HSE06 hybrid DFT predicts that monoclinic K2Fe3(P2O7)2·2H2O in P2_1/c has a calculated band-gap energy of 3.88 eV.
r2SCAN meta-GGA gives Rb3PuV2O8 in P-3m1 a calculated band-gap energy of 0.84 eV.
HSE06 hybrid DFT gives monoclinic potassium uranium vanadium telluride K3U2VTe6 in C2/m a calculated band-gap energy of 0.60 eV.
r2SCAN+rVV10 predicts that tetragonal strontium lanthanum selenide Sr4LaSe5 in I4/mmm has a calculated band-gap energy of 0.00 eV.